Calculated properties

LDA on r²SCAN+rVV10 geometries run on a free-standing (110) film of 8 cation layers cut from monoclinic (P21/c) Hf0.5Zr0.5O2, Hf and Zr in alternate planes, with 1 × (O replaced by 2 F) on each face per 38 Å² cell (remark: not checked against measurements) finished: surface energy (mean of both faces, relative to the crystal and free HF and H2O at 0 K) = 0.47 J/m2, energy relative to the bulk monoclinic (P21/c) phase and free HF and H2O at 0 K = 141.7 meV per cation, energy of the crystal that it was cut from relative to the bulk monoclinic (P21/c) phase = 0.3 meV per cation, energy change from the bare film (per O replaced by 2 F, taking up HF and giving off H2O, negative if favorable) = -2.777 eV, magnitude of the difference between its faces' vacuum levels = 0.04 eV
r²SCAN+rVV10 run on antipolar Pbca ZrO2 (210) slab in vacuum (7 cation layers), indexed on a 10.1 × 5.3 × 5.1 Å cell, bare (remark: not checked against measurements) finished: surface energy (mean of both faces) = 1.95 J/m2, energy relative to the bulk monoclinic (P21/c) phase = 666.2 meV per cation, energy of the crystal that it was cut from relative to the bulk monoclinic (P21/c) phase = 21.0 meV per cation, magnitude of the difference between its faces' vacuum levels = 0.13 eV
LDA on r²SCAN+rVV10 geometries run on free-standing wurtzite (P6_3mc) AlN(10-10) slab with 6 cation layers, 2×1 cell, with 2 NH3 taken up on each face per 31 Å² cell (remark: not checked against measurements) finished: surface energy (mean of both faces, relative to the crystal and free NH3 at 0 K) = -0.23 J/m2, energy relative to the bulk wurtzite (P63mc) phase and free NH3 at 0 K = -37.2 meV per cation, energy change from the bare film (per NH3 taken up, negative if favorable) = -2.594 eV
HSE06 on r²SCAN+rVV10 geometries run on substrate-free HfO2 film with a thickness of 3 cation layers, cut parallel to the (111) plane of the polar Pca21 crystal, polar axis c, with 1 × (F⁻ added on the positive face and O replaced by F on the negative face) per 45 Å² cell (remark: not checked against measurements) finished: surface energy (mean of both faces, relative to the crystal and free HF and H2O at 0 K) = 0.79 J/m2, energy relative to the bulk monoclinic (P21/c) phase and free HF and H2O at 0 K = 441.2 meV per cation, energy of the crystal that it was cut from relative to the bulk monoclinic (P21/c) phase = 72.4 meV per cation, energy change from the bare film (per pair of charges put on the faces, taking up HF and giving off H2O, negative if favorable) = -2.779 eV, vacuum level at the polarization's positive face minus that at its negative face = 0.60 eV, change in ionisation energy from the bare film (from the bulk band edge, mean of both faces) = 0.25 eV
r²SCAN+rVV10//rev-vdW-DF2 run on TiSi2 (Fddd), (111) surface, outer planes as cut: Ti/Si/Si/Si at depths of 0.0/0.3/1.3/1.5 Å, axes: 4.8 × 8.3 × 8.5 Å (remark: not checked against measurements) finished: surface energy = 2.50 J/m2
r²SCAN+rVV10//rev-vdW-DF2 run on Al3Ta (I4/mmm), (103) surface, outer planes as cut: Ta/Al/Al/Al at depths of 0.0/0.6/1.1/1.7 Å, axes: 3.8 × 3.8 × 8.6 Å (remark: not checked against measurements) finished: surface energy (at mid-range chemical potentials) = 3.30 J/m2
r²SCAN+rVV10 on rescaled PBEsol geometries run on cubic Cu (Fm-3m, No. 225), (5 5 -1) face, unreconstructed, vicinal to (110) (remark: not checked against measurements) finished: surface energy = 2.08 J/m2
RPBE//rev-vdW-DF2 run on tetragonal MoSi2(1 0 3) (I4/mmm, No. 139), axes: 3.2 × 3.2 × 7.9 Å (remark: not checked against measurements) finished: surface energy = 2.09 J/m2
optB88-vdW//rev-vdW-DF2 run on NiSi2 (Fm-3m), (310) surface (remark: not checked against measurements; in this method the crystal is unstable against its neighbouring phases) finished: surface energy = 1.34 J/m2
r²SCAN+rVV10 run on a free-standing (110) film of 4 cation layers cut from α-PbO2-type (Pbcn) TiO2, indexed on a 4.5 × 5.5 × 4.9 Å cell, bare (remark: not checked against measurements) finished: surface energy (mean of both faces) = 1.39 J/m2, magnitude of the difference between its faces' vacuum levels = 0.00 eV
RPBE//rev-vdW-DF2 run on orthorhombic NiSi(1 1 1) (Pnma, No. 62), outer planes as cut: Ni/Si/Si/Ni at depths of 0.0/0.1/0.2/0.3 Å, axes: 5.2 × 3.4 × 5.6 Å (remark: not checked against measurements) finished: surface energy = 1.67 J/m2
rev-vdW-DF2 run on orthorhombic Ni2Si(1 0 2) (Pnma, No. 62), outer planes as cut: Si/Si/Si/Si at depths of 0.0/0.1/0.2/0.3 Å, axes: 5.0 × 3.7 × 7.0 Å (remark: not checked against measurements) finished: surface energy (at mid-range chemical potentials) = 2.32 J/m2, surface energy (Si-poor limit) = 2.62 J/m2, surface energy (Si-rich limit) = 2.02 J/m2
r²SCAN on r²SCAN+rVV10 geometries run on free-standing wurtzite (P6_3mc) ZnO(11-20) slab with 10 cation layers, with 1 × (O replaced by 2 F) on each face per 29 Å² cell (remark: not checked against measurements) finished: surface energy (mean of both faces, relative to the crystal and free HF and H2O at 0 K) = 0.51 J/m2, energy relative to the bulk wurtzite (P63mc) phase and free HF and H2O at 0 K = 92.8 meV per cation, energy change from the bare film (per O replaced by 2 F, taking up HF and giving off H2O, negative if favorable) = -1.188 eV, magnitude of the difference between its faces' vacuum levels = 0.02 eV
r²SCAN+rVV10//rev-vdW-DF2 run on cubic CoSi2(3 3 1) (Fm-3m, No. 225), outer planes as cut: Si/Si/Co/Si at depths of 0.0/0.6/0.9/1.2 Å (remark: not checked against measurements) finished: surface energy (at mid-range chemical potentials) = 2.37 J/m2
rev-vdW-DF2 run on tetragonal Pt2Si(1 1 0) (I4/mmm, No. 139), outer planes as cut: Si/Pt2/Si/Pt2 at depths of 0.0/1.4/2.8/4.2 Å, axes: 4.0 × 4.0 × 6.0 Å (remark: not checked against measurements) finished: surface energy (at mid-range chemical potentials) = 1.89 J/m2, surface energy (Si-poor limit) = 2.24 J/m2, surface energy (Si-rich limit) = 1.55 J/m2
r²SCAN on r²SCAN+rVV10 geometries run on free-standing GeO2 in the rutile structure (P42/mnm, (110) slab, thickness = 4 cation layers), 2×1 cell, with 2 × (O replaced by 2 F) on each face per 36 Å² cell (remark: not checked against measurements) finished: surface energy (mean of both faces, relative to the crystal and free HF and H2O at 0 K) = -0.02 J/m2, energy relative to the bulk rutile (P42/mnm) phase and free HF and H2O at 0 K = -6.4 meV per cation, energy change from the bare film (per O replaced by 2 F, taking up HF and giving off H2O, negative if favorable) = -1.319 eV, magnitude of the difference between its faces' vacuum levels = 0.00 eV
GGA-PBEsol run on cubic NiAl (Pm-3m, No. 221), (3 -1 1) face, unreconstructed, vicinal to Al-ended (100), third lowest-energy edge termination in PBEsol at midway chemical potentials, whose least coordinated atom is Al with 4 neighbours, with 1 more Al atom per period than the crystal and its terraces would have (remark: not checked against measurements) finished: surface energy (chemical potentials midway between the pure elements' limits) = 2.76 J/m2
one-shot HSE06 on r²SCAN+rVV10 orbitals and geometries run on unsupported (010) nanosheet of 5 cation layers taken from the θ polymorph of Al2O3 (C2/m), indexed on a 11.8 × 2.9 × 5.6 Å cell, bare (remark: not checked against measurements; it may have no barrier to the lower form; only metastable) finished: surface energy (mean of both faces) = 2.09 J/m2, energy relative to the bulk α (corundum, R-3c) phase = 882.6 meV per cation
rev-vdW-DF2 run on PdAl (P213), (201) surface, outer planes as cut: Pd/Pd/Pd/Pd at depths of 0.0/0.2/0.6/0.8 Å (remark: not checked against measurements) finished: surface energy (at mid-range chemical potentials) = 2.13 J/m2, surface energy (Al-poor limit) = 1.86 J/m2, surface energy (Al-rich limit) = 2.40 J/m2
r²SCAN+rVV10 run on a free-standing (100) film of 8 cation layers cut from α-PbO2-type (Pbcn) SnO2, indexed on a 4.7 × 5.7 × 5.2 Å cell, bare (remark: not checked against measurements) finished: surface energy (mean of both faces) = 2.15 J/m2, energy relative to the bulk rutile (P42/mnm) phase = 543.6 meV per cation, energy of the crystal that it was cut from relative to the bulk rutile (P42/mnm) phase = 41.3 meV per cation, magnitude of the difference between its faces' vacuum levels = 0.00 eV
rev-vdW-DF2 run on RhSi (Pnma), (111) surface, outer planes as cut: Rh/Si/Rh/Si at depths of 0.0/0.8/1.0/1.1 Å, axes: 5.6 × 3.1 × 6.4 Å (remark: not checked against measurements) finished: surface energy = 2.03 J/m2
RPBE//rev-vdW-DF2 run on orthorhombic Rh2Si(1 0 1) (Pnma, No. 62), outer planes as cut: Si/Rh/Rh/Rh at depths of 0.0/0.2/0.5/0.7 Å, number 2 by rising energy of 2 such terminations, which differ deeper down, axes: 5.5 × 3.9 × 7.4 Å (remark: not checked against measurements) finished: surface energy = 1.88 J/m2
LDA on r²SCAN+rVV10 geometries run on unsupported 5-cation-layer slab model of the (111) surface of cubic fluorite CeO2 (Fm-3m), with 7 H2O taken up on each face per 51 Å² cell (remark: the same calculation in r2SCAN+rVV10 missed its lab check) finished: surface energy (mean of both faces, relative to the crystal and free H2O at 0 K) = -1.37 J/m2, energy change from the bare film (per H2O taken up, negative if favorable) = -1.086 eV
RPBE//rev-vdW-DF2 run on monoclinic CuAl(1 0 0) (C2/m, No. 12), outer planes as cut: Cu/AlCu/Cu/Al at depths of 0.0/1.1/2.2/2.3 Å, axes: 12.1 × 4.1 × 6.9 Å (remark: not checked against measurements) finished: surface energy (at mid-range chemical potentials) = 1.69 J/m2